Simulation summary

B3PW91 predicts that trigonal RbLiAg$_{2}$Te$_{2}$ (space group P-3m1) has a calculated bandgap of 1.79 eV.
r2SCAN predicts that FeCoMnNi (space group P2/m) (remark: not the ground state) has a calculated bandgap of 0.00 eV.
LDA gives ZrCoSi (space group Pnma) (+3% biaxial strain in the (100) plane) a calculated bandgap of 0.00 eV.
PBEsol gives Hf3IrAg2Al3 (space group P-62m) (at 12 GPa) a calculated bandgap of 0.00 eV.